HSE06 on r2SCAN geometries gives magnesium interstitial in amorphous Zn₂SiO₄ (charge +2, mean over cells) (remark: not checked against measurements; a learned potential made the glass) a barrier for 10 Å migration out of its deepest site of 2.04 eV.

HSE06 on r2SCAN geometries predicts that molybdenum interstitial in amorphous ZrSiO₄ (charge 0, mean over cells) (remark: not checked against measurements; a learned potential made the glass; charge or spin leaves the guest in some cells; an electronic state is unsure) has a barrier for 10 Å migration out of its deepest site of 2.21 eV.

HSE06 on r2SCAN geometries predicts that an extra W atom in organosilicate glass (SiCOH) with two methyl groups to three Si (charge +1, mean over cells) (remark: not checked against measurements; the glass is a bond-switching model; a saddle is unconfirmed; a lower path may be missing) has a barrier for 10 Å migration out of its deepest site of 3.26 eV.

HSE06 on r2SCAN geometries gives tin interstitial in amorphous La₂O₃ (charge +2, mean over cells) (remark: not checked against measurements; a learned potential made the glass; a saddle is unconfirmed; a lower path may be missing; the glass settles at the lowest site, which raises the barrier) a barrier for 10 Å migration out of its deepest site of 5.07 eV.

DD-PBE0 on r2SCAN geometries gives palladium interstitial in amorphous Si₃N₄ (charge 0, mean over cells) (remark: not checked against measurements; a learned potential made the glass; the guest binds to a flaw of the glass in some cells; the glass settles at the lowest site, which raises the barrier) a barrier for 10 Å migration out of its deepest site of 2.68 eV.

HSE06 on r2SCAN geometries predicts that an extra Rh atom in borophosphosilicate glass with three B and two P to 14 Si (charge 0, mean over cells) (remark: not checked against measurements; the glass is a bond-switching model) has a barrier for 10 Å migration out of its deepest site of 1.39 eV.

HSE06 on r2SCAN geometries gives an interstitial Mn in p-OSG (SiCOH), CH3/Si = 2/3 (charge +1, mean over cells) (remark: not checked against measurements; the glass is a bond-switching model; a lower path may be missing) a barrier for 10 Å migration out of its deepest site of 0.67 eV.

r2SCAN+rVV10 on r2SCAN geometries gives an extra Mo atom in amorphous La2Si2O7 (charge 0, mean over cells) (remark: not checked against measurements; a learned potential made the glass) a barrier for 10 Å migration out of its deepest site of 2.72 eV.

r²SCAN predicts that an extra Co atom in amorphous Hf2Si2O5N2 (charge +2, mean over cells) (remark: not checked against measurements; a learned potential made the glass) has a barrier for 10 Å migration out of its deepest site of 2.32 eV.

PBEsol on r2SCAN geometries predicts that an extra Ge atom in amorphous Zr2Al2O7 (charge +2, mean over cells) (remark: not checked against measurements; a learned potential made the glass; a lower path may be missing) has a barrier for 10 Å migration out of its deepest site of 2.95 eV.

DD-PBE0 on r2SCAN geometries gives gallium interstitial in amorphous WO₃ (charge +3, mean over cells) (remark: not checked against measurements; a learned potential made the glass; a saddle is unconfirmed; a lower path may be missing) a barrier for 10 Å migration out of its deepest site of 2.51 eV.

HSE06 on r2SCAN geometries gives cobalt interstitial in amorphous Nb₂O₅ (charge +2, mean over cells) (remark: not checked against measurements; a learned potential made the glass) a barrier for 10 Å migration out of its deepest site of 1.47 eV.